Simulation summary

Ga3As2Sb (#156) by PET-MAD-S 1.6+D3(BJ) (machine-learned potential) → average volume per atom 24.4 Å³ per atom